Calculated properties

Compound & Space group & Case & Method & Remark & Result \\
\hline
RhCoCu2Al6 & P3m1 & (11-20) surface, 8.1 Å film & r2SCAN meta-GGA & doubtful & electronic density of states near the Fermi level (within about 0.2 eV) 0.443 states/eV per atom \\
fluorite-type PtSn2 & Fm-3m & Nb substituting for Pt, 1 in 8 & PET-OMat-S (machine-learned potential) & - & ΔE$_{sub}$ 2.05 eV \\
ScInS3 & P21/m & - & GW (G₀W₀@r²SCAN) & - & theoretical electronic band gap 3.39 eV \\
post-perovskite IrCaO$_{3}$ & - & point defect Se$_{\mathrm{O}}$ (4-fold site), 1/18 substitution & r2SCAN meta-GGA & - & lattice parameter along the a axis 3.183 Å; b-axis length 9.998 Å; c-axis length 7.512 Å; average bond length at the dopant site (2 nearest neighbors) 2.247 Å; change in cell volume per atom 6.170 % \\
ZnBeS$_{2}$ & Pna2$_{1}$ & point defect V$_{\mathrm{Be}}^{×}$, 32-atom supercell & DFT (PBEsol) & doubtful: the moment doesn't fit the electron count, so bands are partly filled on this k-mesh & M$_{tot}$ per cell 0.542 μB; max. atomic spin moment m$_{s}$ 0.073 μB \\
(001)-oriented GaMgAs surface & C2 & film thickness 7.5 Å & r²SCAN+D3(BJ)-ATM & - & theoretical electronic band gap 0.00 eV \\
(11$\bar{2}$0)-oriented PdLaP surface & P6$_{3}$/mmc & film thickness 4.2 Å & HISS & - & CBM depth below vacuum 2.61 eV \\
MgCd2STe2 & Cm & (010) surface, 4.4 Å film & PET-MAD-S 1.6 (machine-learned potential) & - & specific surface energy 0.28 J/m^2 \\
Pb$_{7}$S$_{5}$Se$_{2}$ & C2/m & point defect In$_{\mathrm{Pb}}$ (site 1 of 4), 1/21 substitution & SG4 & doubtful: it includes the strain energy of another functional's geometry & ΔE$_{sub}$ 0.49 eV \\
B8P2As2Bi3Sb & Pm & - & PET-OMAD-S (machine-learned potential) & - & atomic volume 15.9 Å³ per atom \\
Sr$_{4}$Ba$_{3}$ & I4/mmm & - & PET-MAD-S 1.6 (machine-learned potential) & - & incompressibility 10 GPa \\
TiNb$_{2}$Se$_{6}$ & - & point defect As$_{\mathrm{Se}}$ (next to 1 Nb and 2 Ti) in a sheet, 1/18 substitution & vdW-DF-C09 & - & electronic density of states near the Fermi level (within about 0.4 eV) 0.494 states/eV per atom \\
MoPd2 & Cmcm & (110) surface, 8.3 Å film & SOGGA & - & work function 4.15 eV \\
Sb$_{6}$S$_{2}$Te$_{7}$ & C2/m & - & r2SCAN meta-GGA & - & atomic volume 32.6 Å³ per atom \\
CrTi$_{3}$C$_{4}$ & R$\bar{3}$m & point defect V$_{\mathrm{Ti}}^{×}$ (site 2 of 2), 32-atom supercell & r²SCAN+rVV10 & - & electronic density of states near the Fermi level (within about 0.4 eV) 0.351 states/eV per atom; spin polarization ratio near the Fermi energy 30.39 %; M$_{tot}$ per cell 5.664 μB; max. atomic spin moment m$_{s}$ 1.753 μB \\
AgPt$_{2}$Sc & I4/mmm & point defect Li$_{\mathrm{Ag}}$, 1/8 substitution & HSE06 hybrid DFT & - & electronic density of states near the Fermi level (within about 0.4 eV) 0.272 states/eV per atom \\
ZnPtSr$_{2}$ & P2$_{1}$/m & - & SevenNet-0 (machine-learned potential) & - & incompressibility 34 GPa \\
BaSrSn2Se4 & P2/m & Bi atom occupying a Sn lattice site (site 1 of 2), 1/8 substitution & r²SCAN-L & doubtful: it includes the strain energy of another functional's geometry & ΔE$_{sub}$ 1.02 eV \\
(10$\bar{1}$0)-oriented Cu$_{3}$Co$_{2}$Ti$_{3}$ surface & P$\bar{6}$2m & film thickness 11.2 Å & WC & doubtful: it includes the strain energy of another functional's geometry & specific surface energy 2.89 J/m^2 \\
In$_{4}$CuPd & I422 & point defect V$_{\mathrm{Pd}}^{×}$, 24-atom supercell & mBEEF & doubtful & electronic density of states near the Fermi level (within about 0.4 eV) 0.374 states/eV per atom \\
IrNiAg5 & Cm & - & MACE-MPA-0 (machine-learned potential) & - & atomic volume 16.3 Å³ per atom \\
ZnHg$_{6}$CdSe$_{8}$ & P$\bar{4}$2m & point defect Se$_{\mathrm{Hg}}^{×}$ (site 3 of 3), 32-atom supercell & HISS & - & theoretical largest energy gap near the Fermi level 0.946 eV; theoretical energy separation between the highest filled and lowest empty states 0.946 eV \\
ZnPd$_{6}$W & P4/mmm & point defect W$_{\mathrm{Zn}}^{×}$, 32-atom supercell, referenced to the pure elements & DFT (PBEsol) & - & E$_{f}$ 2.56 eV \\
Sn$_{4}$CoFe & I422 & point defect V$_{\mathrm{Sn}}^{×}$, 24-atom supercell & r2SCAN meta-GGA & - & electronic density of states near the Fermi level (within about 0.4 eV) 0.560 states/eV per atom; spin polarization ratio near the Fermi energy -32.88 %; max. atomic spin moment m$_{s}$ 2.663 μB \\
(100)-oriented Ga$_{2}$IrLa$_{5}$ surface & Pbam & film thickness 7.9 Å & r2SCAN meta-GGA & - & work function 2.46 eV \\
Y2VAsO8 & I-4m2 & neutral O interstitial, 36-atom cell & r2SCAN meta-GGA & - & largest displacement magnitude among host-lattice atoms 0.661 Å \\
BiZr$_{2}$Sc$_{2}$As & I4mm & point defect V$_{\mathrm{Sc}}^{×}$ (9-fold site), 30-atom supercell & DFT-LDA & - & electronic density of states near the Fermi level (within about 0.4 eV) 0.852 states/eV per atom \\
AlGa$_{3}$Cu$_{4}$Sc$_{2}$ & P$\bar{4}$m2 & point defect Ni$_{\mathrm{Cu}}$ (site 1 of 3), 1/16 substitution & MACE-MPA-0 (machine-learned potential) & - & ΔE$_{sub}$ -0.34 eV \\
(100)-oriented RuThSi$_{3}$ surface & I4mm & film thickness 8.4 Å & HSE06 hybrid DFT & - & electronic density of states near the Fermi level (within about 0.2 eV) 0.404 states/eV per atom \\
NiRh$_{2}$ScB & P4/mmm & - & DFT-LDA & - & electronic density of states near the Fermi level (within about 0.4 eV) 0.168 states/eV per atom \\
(110)-oriented Sn$_{4}$NiLa$_{2}$ surface & Amm2 & film thickness 6.4 Å & r2SCAN meta-GGA & - & electronic density of states near the Fermi level (within about 0.2 eV) 0.392 states/eV per atom \\
InGa3Te3Se & P3m1 & Bi substituting for Se, 1 in 4 & BEEF-vdW & doubtful: the moment doesn't fit the electron count, so bands are partly filled on this k-mesh & M$_{tot}$ per cell 0.551 μB; max. atomic spin moment m$_{s}$ 0.042 μB \\